Compound  Case  Method  Remark  Mean energy of the minority-spin Mn d level in the conduction band (above the valence band edge) [eV]  Bottom of the minority-spin Mn d level in the conduction band (above the valence band edge) [eV]  Top of the minority-spin Mn d level in the conduction band (above the valence band edge) [eV]  Filling of the minority-spin Mn d level in the conduction band [%]  Share on Mn of the minority-spin Mn d level in the conduction band [%]
GaN (P63mc) at a doping level of 1.2×10²¹ cm⁻³ (2.78% substitution of Ga by Mn)  ordered doping, neutral 3m-symmetry centers, lattice parameters constrained to undoped r2SCAN values, excluding spin-orbit coupling  HSE06 on r²SCAN geometries  not checked against measurements  5.39  5.14  5.79  0.0  67